crystal, symmetry, system, functional, density of states N(E) averaged over approximately EF ± 0.4 eV [states/eV per atom]
Ni6TiGe4 (nickel titanium germanide), P-6m2, -, HSE06, 0.384
MgGa6Al, P4/mmm, "Sn substituting for Ga (next to 8 Ga and 4 Mg), 4.17% Sn", r2SCAN, 0.343